DFT results

Compound; Symmetry; Method; Result
Ag2AlSbSe4; P1; r²SCAN+rVV10 shifted to the HSE06 gap; "n(0) 2.99; high-frequency dielectric constant 8.91; n at 589 nm 3.69; birefringence in the long-wavelength limit 0.490; birefringence Δn at 589 nm 0.905; energy at which direct absorption first reaches 1 per micrometre 1.74 eV"
Th-Tl compound ThTl3; Pm-3m, #221; DFT-r2SCAN; B0 66 GPa
rubidium neptunium chloride (Rb2NpCl8); C2/m, #12; r²SCAN+U; atomic volume 43 Å³/atom
NaEuPS4; P21/m, #11; DFT-r2SCAN; "energy offset ΔE to the next same-spin valence band 0.00 eV; energy separation between the spin-up and spin-down valence-band maxima 2.42 eV"